Computed values

Within r²SCAN, a Zn atom occupying a Cu lattice site in stannite Cu2CdGeTe4 (1/8 substitution) is found to have an a-axis lattice constant of 6.214 angstrom, a unit-cell parameter c of 12.08 angstrom, an average bond length at the dopant site (4 nearest neighbors) of 2.661 angstrom and a relative change in volume per atom of 1.630 %.
A Zr atom occupying a Hf lattice site in HfTiSi2O8 in Pm (1/4 substitution) was studied in GGA-PBEsol, where its a-axis lattice constant equals 4.411 angstrom, its b lattice parameter equals 2.893 angstrom, its unit-cell parameter c equals 9.025 angstrom, its average bond length at the dopant site (6 nearest neighbors) equals 2.056 angstrom and its relative change in volume per atom equals 0.166 %.
Within r²SCAN, CaZrIr2 in P4/mmm is found to have an a-axis lattice constant of 3.239 angstrom, a unit-cell parameter c of 7.175 angstrom, a D_calc of 11.38 g cm⁻³, a mean nearest-neighbour distance of 2.844 angstrom and a closest atom–atom distance of 2.773 angstrom.
Within r²SCAN, a free-standing 2D crystal of MnCr2O8 is found to have an a-axis lattice constant of 5.003 angstrom and a vertical distance between the top and bottom atoms of 6.371 angstrom.
Within r²SCAN, MgYPd4Pb2 in C2/m is found to have an a-axis lattice constant of 8.231 angstrom, a b lattice parameter of 4.744 angstrom, a unit-cell parameter c of 8.255 angstrom, a D_calc of 10.41 g cm⁻³, a mean nearest-neighbour distance of 2.815 angstrom and an avg. distance from Pb to its 14 NNs of 3.107 angstrom.
An Ir atom occupying a Mg lattice site in wurtzite magnesium telluride (2.78% Ir-doped) was studied in HSE, where its a-axis lattice constant equals 4.571 angstrom, its unit-cell parameter c equals 7.436 angstrom, its average bond length at the dopant site (4 nearest neighbors) equals 2.671 angstrom and its relative change in volume per atom equals -0.433 %.
Pt5Ni3Si8 in Pm was studied in r²SCAN, where its a-axis lattice constant equals 5.427 angstrom, its b lattice parameter equals 3.505 angstrom and its unit-cell parameter c equals 11.70 angstrom.
Mg substituting for W in 2H-WSe2 in P63/mmc (1 in 8) was studied in r2SCAN+D3(BJ), where its a-axis lattice constant equals 3.346 angstrom, its unit-cell parameter c equals 12.96 angstrom, its average bond length at the dopant site (6 nearest neighbors) equals 2.605 angstrom and its relative change in volume per atom equals 1.977 %.